Computed values

* (111) surface of iridium with 25% of its fcc hollows occupied by oxygen in a 2×2 superstructure, surface Ir atom (bonded to O and 9 Ir, and to Ru of the adsorbate; 1.1 Å below the adsorbate-free surface's top heavy atom; one of 3 alike) beside the adsorbed product of the step RuCp2 → Ru(C5H5)* + C5H5*, coverage 0.98 per nm²: r2SCAN on r2SCAN+rVV10 geometries (remark: the product may have lower forms) Bader charge of Ir (ground state) 0.18 e, Bader charge of Ir (with the core hole, counting its charge) 0.01 e, range of the initial-state Ir 4f7/2 shifts over the like atoms (highest less lowest) 0.16 eV